DFT results

CH3CHCHCH2* dissociation to CH2CHCHCH2* + H* at the (110) surface of molybdenum by r2SCAN+rVV10//rev-vdW-DF2 (remark: not checked against measurements) → reaction energy with each species adsorbed separately -0.60 eV
surface reaction ScCp2Cl(ads) + Al(CH3)2Cl(ads) → ScCp2(ads) + Al(CH3)2Cl2(ads) on Al/Sc-terminated Al3Sc(111) by rev-vdW-DF2 (remark: this method puts whole depositions too far uphill) → reaction energy with each species adsorbed separately 0.37 eV
clean Ta(110), reaction MoCl5 → MoCl4* + Cl*, simulation cell cross-section 1.23 nm² by RPBE//r2SCAN+rVV10 (remark: not checked against measurements; the path is probably at a poor site) → final-state energy with products adsorbed, relative to reactants at infinite separation -5.52 eV
α-cristobalite SiO2(101) with single silanols (one OH per surface Si) at 4.9 per nm², reaction O-Mo(NMe2)3* → O-Mo(NMe2)(NMeCH2)* + HNMe2 (hydrogen transfer between ligands; following O-H* + Mo(NMe2)4 → O-Mo(NMe2)3* + HNMe2; the grafted Mo is bonded to one O of the surface), periodic surface cell, 1.63 nm² by RPBE//r2SCAN+rVV10 (remark: not checked against measurements) → reaction energy to the separated products 0.84 eV, reaction energy ΔE before by-product desorption, products adsorbed 1.10 eV, ΔE_des of the gaseous product -0.26 eV
the reaction SiF2N(CH3)2* → N(CH3)2* + SiF2* on Si-terminated C49-TiSi2(021) (axes a < c < b) by RPBE//rev-vdW-DF2 (remark: not checked against measurements) → reaction energy with each species adsorbed separately -0.31 eV
dissociation of adsorbed SiCl2I2 into SiCl2I* and I* on Si-terminated CoSi2(111) by optB88-vdW//rev-vdW-DF2 (remark: not checked against measurements) → reaction energy with each species adsorbed separately -1.25 eV
amorphous Si3N4 with 4.3 NH2 and 4.3 NH per 100 Å² of surface, reaction [C2H2N3]* + Ru(tmm)(CO)3 → [C2H2N3]Ru(tmm)(CO)2* + CO (Ru(tmm)(CO)3 = tricarbonyl(trimethylenemethane)ruthenium) at a full inhibitor layer of 1,2,4-triazole (bound by triazole + NH2* → C2H2N3* + NH3; 3.4 per nm²), less one molecule per cell,, simulation cell cross-section 1.16 nm² by r2SCAN+rVV10 (remark: not checked against measurements; its edge-sharing tetrahedra may be unusually reactive; one patch of a glass that a learned potential made; the separated products may be too high; the slab has a lower form) → reaction energy from the separated reactants to the separated products 0.42 eV
H loss from BHN(C(CH3)(NCH3))(CH3)* to give BN(C(CH3)(NCH3))(CH3)* + H* on the Ir(111) facet by r2SCAN+rVV10//rev-vdW-DF2 (remark: not checked against measurements) → reaction energy with each species adsorbed separately -0.61 eV
amorphous TiO2 with 4.1 OH per nm², reaction O-H* + MoO2Cl2 → O-MoO2Cl* + HCl at a full inhibitor layer of trimethoxy(propyl)silane (bound by Si(nPr)(OMe)3 + H* → SiC5H13O2* + CH4O; 2.0 per nm²), 1.46 nm² cell by ωB97M-V//r2SCAN+rVV10 (remark: not checked against measurements; one patch of a glass that a learned potential made) → reaction energy from the separated reactants to the separated products -0.29 eV
otherwise H-passivated Si(001)-2×1 surface, reaction Ge2H6(g) → GeH3* + GeH3* (dissociative adsorption; GeH3 goes to the Si atom and GeH3 to the As atom) at the two atoms of one dimer (bare Si and bare As), periodic surface cell, 2.36 nm² by HSE06-D3(BJ)//r2SCAN+rVV10 (remark: not checked against measurements; its electronic state is in doubt) → overall reaction energy, from the separated reactants to the product -0.78 eV
monoclinic ZrO2(-111), hydroxylated (4.5 bridging OH per nm²), reaction [C4H9S]* + Ru(tmm)(CO)3 → [C4H9S]Ru(tmm)(CO)2* + CO (Ru(tmm)(CO)3 = tricarbonyl(trimethylenemethane)ruthenium) at a full inhibitor layer of butanethiol (bound by BuSH + OH* → C4H9S* + H2O; 3.0 per nm²), less one molecule per cell,, simulation cell cross-section 1.33 nm² by r2SCAN+rVV10 (remark: not checked against measurements) → final-state energy with products adsorbed, relative to reactants at infinite separation -0.16 eV, reaction energy from the separated reactants to the separated products -0.03 eV
otherwise clean Si0.5Ge0.5(001)-2×1 with its in-plane lattice constant fixed to that of Si (strain −2.0%), reaction PH* → P* + H* (decomposition of an adsorbed fragment; the group's H moves to a surface Ge atom that is bonded to its site) bridging neighbouring atoms of two dimers in one row (Si and Si), periodic surface cell, 2.36 nm² by r2SCAN+rVV10 (remark: not checked against measurements; one random arrangement of the alloy; the reference surface relaxed to a lower form) → reaction energy, E(products) − E(reactants) 0.38 eV, reaction energy to the product, at the best site found -0.40 eV
CH3CH2CH3(ads) → CH3CH2CH2(ads) + H(ads) on RhAl(110) with mixed Al/Rh termination by rev-vdW-DF2 (remark: not checked against measurements) → reaction energy with each species adsorbed separately 0.28 eV
the reaction Mo(NH)I4* → Mo(HI)NI3* on Mo/N-terminated β-Mo2N(001) by optB88-vdW//rev-vdW-DF2 (remark: this method puts whole depositions too far uphill; a pose with a barely broken bond is lower; close to its periodic image, so may depend on the cell's size; a bond is so stretched that an adsorbate may be little more than its pieces) → reaction energy with each species adsorbed separately 1.81 eV
direct CN dissociation (CN* → C* + N*) on N-covered Rh(111) with 6.0 N adatoms per nm² before reaction, cell cross-section 1.01 nm^2 by r2SCAN+rVV10//rev-vdW-DF2 (remark: not checked against measurements; the layer rearranges into a lower form than its reference; the layer has a lower arrangement that the search missed; the slab's lower magnetic state isn't used) → reaction energy with each species adsorbed separately 0.58 eV
dissociation of adsorbed CpH into adsorbed Cp and H on the Si-terminated NbSi2(10-12) surface by rev-vdW-DF2 (remark: not checked against measurements) → reaction energy with each species adsorbed separately 0.03 eV
surface step cyclo[CCH2CH2CHCHCH2CH2CH]* → cyclo[CCH2CH2CHCHCHCH2CH]* + H* on the Al-terminated θ-CuAl2(001) surface by r2SCAN+rVV10//rev-vdW-DF2 (remark: not checked against measurements) → reaction energy with each species adsorbed separately 0.45 eV
the reaction Ti(CH3)Cl3* → TiCl3* + CH3* on N/Ti-terminated TiN(100) by rev-vdW-DF2 (remark: this method puts whole depositions too far uphill) → reaction energy with each species adsorbed separately 1.02 eV
reaction COOH* → CO* + OH* on Si-terminated MnP-type RhSi(011) (axes b < a < c) by r2SCAN+rVV10//rev-vdW-DF2 (remark: not checked against measurements) → reaction energy with each species adsorbed separately -0.83 eV
cyclo[C(CH2CH3)(SiCl3)CHCHCHCH](ad) → C2H5C5H4(ad) + SiCl3(ad) on NiSi2(111) (Si-terminated) by RPBE//rev-vdW-DF2 (remark: not checked against measurements) → reaction energy with each species adsorbed separately -0.88 eV
a-HfO2 slab with 6.7 surface OH per nm², reaction O-H* + Hf(NMe2)4 → O-Hf(NMe2)3* + HNMe2 (Hf(NMe2)4 = tetrakis(dimethylamido)hafnium) at a full inhibitor layer of acetylacetone (enol) (bound by Hacac + OH* → C5H7O2* + H2O; 3.3 per nm²), less one molecule per cell,, simulation cell cross-section 1.19 nm² by ωB97M-V//r2SCAN+rVV10 (remark: not checked against measurements; a surface atom is drawn up, over an unknown barrier; one patch of a glass that a learned potential made) → final-state energy with products adsorbed, relative to reactants at infinite separation -0.50 eV, reaction energy from the separated reactants to the separated products 0.24 eV
reaction Ni(CH2CHCH2)(CH2CCH2)* → Ni(CH2CHCH2)* + CH2CCH2* on Ni-terminated δ-Ni2Si(100) (axes b < a < c) by rev-vdW-DF2 (remark: this method puts whole depositions too far uphill) → reaction energy with each species adsorbed separately 0.01 eV
clean AlN (11-20), reaction Si (adatom) + Al (top layer) → Si (top layer) + Al (adatom) (an adatom's exchange into the top layer), periodic surface cell, 1.07 nm² by rev-vdW-DF2//r2SCAN+rVV10 (remark: not checked against measurements) → reaction energy, E(products) − E(reactants) -0.38 eV
clean Ru(0001), reaction [C6H15O3Si]* + HfI4 → I* + [C6H15O3Si]HfI3* at a full inhibitor layer of trimethoxy(propyl)silane (bound by Si(nPr)(OMe)3 → SiC6H15O3* + ½ H2; 1.9 per nm²), simulation cell cross-section 1.57 nm² by optB88-vdW//r2SCAN+rVV10 (remark: not checked against measurements; other bonds change too) → final-state energy with products adsorbed, relative to reactants at infinite separation -2.77 eV
the reaction Al(C2H5)Cl* → Al(C2H5)* + Cl* on Al/Co-terminated CoAl(110) by optB88-vdW//rev-vdW-DF2 (remark: this method puts whole depositions too far uphill) → reaction energy with each species adsorbed separately -0.18 eV
reaction Ta((CH3)3CN)(NH2)* → Ta((CH3)3CN)(NH)* + H* on N-terminated ε-TaN(10-11) by RPBE//rev-vdW-DF2 (remark: this method puts whole depositions too far uphill) → reaction energy with each species adsorbed separately -0.56 eV
the reaction Al(CH3CH(CH2)CH3)I* → Al(CH3CH(CH2)CH3)* + I* on Al-terminated Al3Ti(110) by RPBE//rev-vdW-DF2 (remark: this method puts whole depositions too far uphill) → reaction energy with each species adsorbed separately 0.04 eV
breakup of surface-bound SiH2Cl2 into an adsorbed SiH2Cl fragment and one chlorine adatom on the scandium/silicon-terminated (010) face of ScSi (c the shortest axis, b the longest) by rev-vdW-DF2 (remark: not checked against measurements; the program warned about an electronic state) → reaction energy with each species adsorbed separately -0.77 eV
the reaction W(CH3)2* + H* → W(CH3)* + CH4* on W(110) by r2SCAN+rVV10//rev-vdW-DF2 (remark: this method puts whole depositions too far uphill) → reaction energy with each species adsorbed separately 1.39 eV
the reaction SiClI* → SiCl* + I* on Ni/Si-terminated NiSi(111) by r2SCAN+rVV10//rev-vdW-DF2 (remark: not checked against measurements; the surface itself rearranges; a bond is so stretched that an adsorbate may be little more than its pieces) → reaction energy with each species adsorbed separately -0.80 eV
Si2N2O with an amorphous structure, reaction Si-O + HF → Si-F + H-O of one molecule with one Si-O bond, r(Si–O) = 1.68 Å, θ(Si–O–Si) = 89°, one bond selected for low E_product, attacked Si CN = 3 (O) + 1 (N), leaving O CN = 2 (Si) by rev-vdW-DF2 on r2SCAN+rVV10 geometries (remark: the same calculation in r2SCAN+rVV10 missed its lab check on reaction energies; a learned potential made the glass; other bonds change too; the molecule splits at another bond first) → energy of reaction from the separated gas molecule and glass, negative when energetically favored -1.10 eV
H-covered 4H-SiC(000-1) with bilayer steps, apart from the reacting sites, reaction Br* + H* → HBr(g) (recombinative desorption) at two neighbouring atoms of a step's edge (Si-Br and Si-H), periodic surface cell, 2.62 nm² by r2SCAN+rVV10 (remark: not checked against measurements) → reaction energy ΔE before by-product desorption, products adsorbed 3.86 eV